Calculated properties

PET-OMat-S (machine-learned potential) predicts that V2PdAg (P4/mmm) (remark: without LO-TO splitting) has a highest optical phonon frequency at Γ of 228 cm-1.